First-principles data

At the HSE06 level, the (11-20) surface of CsCaSbBr6 (P312) (11.0 Å film) shows a surface formation energy of 0.15 J/m^2.

At the PBEsol+SOC level, a (1 1 0) slab of TiNb2V (F-43m) (t_film = 4.5 Å) (remark: doubtful: it includes the strain energy of another functional's geometry) shows a surface formation energy of 2.22 J/m^2.

According to PET-OMat-S (machine-learned potential), a (1 1 0) slab of Ge2SbTe4 (C2/m) (t_film = 3.9 Å) has a surface formation energy of 0.16 J/m^2.

According to SOGGA, the (100) surface of Mn2Pt5Zn (Pbam) (13.6 Å film) (remark: doubtful: it includes the strain energy of another functional's geometry) has a surface formation energy of 2.52 J/m^2.

According to WC, a (1 1 0) slab of CoAgCu4 (P4mm) (t_film = 5.5 Å) (remark: doubtful: it includes the strain energy of another functional's geometry) has a surface formation energy of 1.95 J/m^2.

At the HSE06 level, a (0 1 0) slab of RuInO4 (P2/c) (t_film = 11.4 Å) (remark: not the ground state) shows a surface formation energy of 0.86 J/m^2.

According to LDA, a (0 1 0) slab of FePt3Ni4 (Immm) (t_film = 3.7 Å) (remark: doubtful: it includes the strain energy of another functional's geometry) has a surface formation energy of 2.93 J/m^2.

At the LDA level, a (1 1 0) slab of MgHfPt2Sb2 (I-42d) (t_film = 11.1 Å) (remark: doubtful: it includes the strain energy of another functional's geometry) shows a surface formation energy of 1.50 J/m^2.

According to PBEsol, a (1 1 0) slab of TaCu2Al (P4/mmm) (t_film = 10.1 Å) has a surface formation energy of 2.03 J/m^2.

According to PET-OMAD-S (machine-learned potential), a (0 1 0) slab of MgCd2S3 (Cmc21) (t_film = 10.6 Å) has a surface formation energy of 0.44 J/m^2.

At the PBEsol level, the (110) surface of Ti4RuPd (P4/mmm) (4.3 Å film) shows a surface formation energy of 2.21 J/m^2.

At the r2SCAN level, a (10-10) slab of MgCdZnS3 (P63mc) (t_film = 10.3 Å) shows a surface formation energy of 0.79 J/m^2.

At the PBEsol level, a (0 1 0) slab of Ga3AlN4 (Cm) (t_film = 6.3 Å) shows a surface formation energy of 1.98 J/m^2.

According to r2SCAN+SOC, a (10-10) slab of Y3AuAl3Ge2 (P-62m) (t_film = 6.0 Å) (remark: doubtful: it includes the strain energy of another functional's geometry) has a surface formation energy of 1.07 J/m^2.

According to PET-OMAD-S (machine-learned potential), a (10-10) slab of C14 Mg2Lu (P63/mmc) (t_film = 10.2 Å) has a surface formation energy of 0.96 J/m^2.

According to HSE06, a (1 1 0) slab of La3Ag2Zn (P4/mmm) (t_film = 7.9 Å) (remark: doubtful: it includes the strain energy of another functional's geometry) has a surface formation energy of 0.85 J/m^2.

At the GAM level, a (1 1 0) slab of Ti4Ta4W3 (C2/m) (t_film = 4.5 Å) (remark: doubtful: it includes the strain energy of another functional's geometry) shows a surface formation energy of 3.17 J/m^2.

At the PBEsol level, a (11-20) slab of CdHg4Se2Te3 (R3m) (t_film = 4.5 Å) shows a surface formation energy of 0.15 J/m^2.

At the LDA level, a (1 0 0) slab of Hg3STe2 (Imm2) (t_film = 8.9 Å) shows a surface formation energy of 0.25 J/m^2.

At the SG4 level, a (0 0 1) slab of B-tantalum pentoxide (C2/c) (t_film = 10.7 Å) (remark: doubtful: it includes the strain energy of another functional's geometry) shows a surface formation energy of 1.66 J/m^2.

At the PBEsol level, a (1 1 0) slab of Ti2Nb2CN3 (P4mm) (t_film = 6.5 Å) shows a surface formation energy of 1.50 J/m^2.

According to r2SCAN+SOC, a (1 0 0) slab of Y3GeC (Cmcm) (t_film = 3.7 Å) (remark: doubtful: the cells may differ in a second way, such as a distortion that only some of them made, so their differences needn't come from the stated change) has a surface formation energy of 1.01 J/m^2.

At the LDA level, a (10-11) slab of Pt3Zn2 (R-3m) (t_film = 9.7 Å) (remark: doubtful: it includes the strain energy of another functional's geometry) shows a surface formation energy of 2.45 J/m^2.

According to SevenNet-l3i5 (machine-learned potential), a (10-11) slab of Nb6Ru7 (R-3m) (t_film = 8.7 Å) has a surface formation energy of 2.15 J/m^2.

At the MS1 level, a (0 1 0) slab of SrScCuTe3 (P21/m) (t_film = 6.3 Å) (remark: doubtful: it includes the strain energy of another functional's geometry) shows a surface formation energy of 0.60 J/m^2.

At the WC level, the (010) surface of SrSb2 (P21/m) (13.0 Å film) (remark: doubtful: it includes the strain energy of another functional's geometry) shows a surface formation energy of 0.57 J/m^2.

According to r2SCAN, a (11-20) slab of TiCrAlC (P-6m2) (t_film = 5.8 Å) has a surface formation energy of 2.52 J/m^2.

According to r2SCAN, a (0 0 1) slab of rubidium ozonide (P21/c) (t_film = 3.7 Å) (remark: doubtful: it includes the strain energy of another functional's geometry) has a surface formation energy of 0.16 J/m^2.

At the r2SCAN level, a (1 0 1) slab of MnFe2Co3 (P4/mmm) (t_film = 10.7 Å) shows a surface formation energy of 2.79 J/m^2.

At the r2SCAN level, a (0 0 1) slab of V2Ru (Cmcm) (t_film = 10.5 Å) shows a surface formation energy of 2.95 J/m^2.

At the LDA level, a (0 1 0) slab of CuAlSSe (Cc) (t_film = 7.6 Å) (remark: doubtful: it includes the strain energy of another functional's geometry) shows a surface formation energy of 0.65 J/m^2.

At the GAM level, the (10-10) surface of Y3PtPd2In3 (P-62m) (19.7 Å film) (remark: doubtful: it includes the strain energy of another functional's geometry) shows a surface formation energy of 1.24 J/m^2.